DFT results

With ωB97X-D3(BJ), we obtain for the transition state of the gas-phase reaction MoH2Cp2 + SiF(OSiH3)3 → MoH2CpF + Si(OSiH3)3(cyclo[CHCHCHCHCH]) (singlet path; second reactant: a molecular model of a fluoride; surface modeled: silica) a length of the developing silicon–carbon bond of 1.97 Å and a Mayer bond order of the forming Si-C bond of 0.81. Calculations on the gas-phase formation of SiCl2(CH3)2 and AlH(CH3)2 from SiHCl2CH3 and Al(CH3)3 via ligand exchange with ωB97X-D3(BJ) yield a Si-C bond length in the first product (bond formed by the reaction) of 1.85 Å, a Mayer bond index for the Si-C bond formed in the first product of 1.16, a Hirshfeld stockholder charge on the first product's silicon atom of 0.38 e, a length of the newly formed Al–H bond in the second product of 1.59 Å, a Mayer bond order of the second product's new aluminum–hydrogen bond of 0.94 and an Al Hirshfeld charge (product 2) of 0.55 e. With B3LYP-D4/C-PCM, we obtain for the intermediate in the aqueous cleavage of the Si-C bond of Si(OH)2-CH2 in the ring Si(OH)2CH2(SiH2CH2) (a cluster model of SiC or SiCO) by HF (3 further explicit waters, etchant at 1 mol/L, associative path; at this point: adduct) a length of the Si–C bond to the leaving group of 1.997 Å, a Si-F bond length (entering group) of 1.781 Å and an angle subtended at the central atom by the added group and the leaving group of 178 °. With B3LYP-D4/C-PCM, we obtain for the second intermediate in the aqueous cleavage of the Si-C bond of SiF3-C6H5 (a cluster model of a low-k film, as made or after a plasma) by OH⁻ (3 further explicit waters, etchant at 1 mol/L, associative path; at this point: adduct) a length of the Si–C bond to the leaving group of 1.920 Å.